Calculated properties

The band of the antisymmetric Si-C stretch of CH3 bonded to Si (mixed with the skeletal bend at Si bonded to two C, Cl and O; rock of CH3 bonded to Si; one mode per cell) at the reacting site after the step O-H* + SiMe3Cl → O-SiMe2Cl* + CH4 on hydroxylated α-cristobalite SiO2(101) (single silanols, 4.9 OH/nm²) (simulation cell of 1.6 nm²) was studied in r2SCAN+rVV10 (remark: the product may have lower forms), where its d_avg of the bonds involved in the stretching mode equals 1.840 Å, its Cartesian interatomic force constant along the bond equals 16.4 eV/Å² and its participation of the named motion in the band equals 51 %.
The band of the Mo-Cl stretch of Cl bonded to Mo (mixed with the motion of the slab's own bonds; one mode per cell) at the reacting site after the step MoO2Cl2 → MoO2Cl* + Cl* on unpassivated Si(100) reconstructed into asymmetric dimers with p(2×2) periodicity (simulation cell of 1.2 nm²) was studied in DFT (PBEsol) (remark: the product may have lower forms), where its d_avg of the bonds involved in the stretching mode equals 2.271 Å.